Simulation summary

With r2SCAN, we obtain for a neutral indium-site vacancy (site 2 of 2) in In3GaSb4 [C2] (supercell size: 24 atoms) a mean outward displacement of first-shell atoms from the defect site of -0.080 Å and a largest atomic shift in the host crystal of 0.801 Å.
Calculations on a neutral oxygen-site vacancy (site 1 of 3) in RbO4Br [Pnma] (supercell size: 48 atoms) with HSE06 yield a computed widest gap in the density of states around EF of 5.077 eV and a computed energy separation between the highest filled and lowest empty states of 5.077 eV.
With AM05, we obtain for a neutral native boron interstitial in Mg3BN3 (magnesium boronitride) [P4/mmm] (56 atoms per supercell, pure elements as reference) (remark: doubtful: it includes the strain energy of another functional's geometry) an E_f of 1.44 eV.
Calculations on a neutral Ca vacancy (site 1 of 2) in Ca4HfNb3N8 [R-3m] (32-atom cell, from the pure elements) with r2SCAN yield an E_f of 2.74 eV.
With r2SCAN, we obtain for the (100) surface of CdHg2Zn2Se5 [I-4m2] (8.3 Å film) an E_surf of 0.28 J/m2.
With HSE06, we obtain for Hf substituting for La in LaScGa2 [P4/mmm] (1 in 8) (remark: doubtful: it includes the strain energy of another functional's geometry) a substitutional energy of 1.50 eV.
Calculations on the (001) surface of RuAsSe [P21] (8.5 Å film) with HSE06 yield a work function Φ of 4.98 eV.
Calculations on Hf3Ti3Ge2Si [P-62m] with r2SCAN yield a V/N of 17.5 Å^3/atom.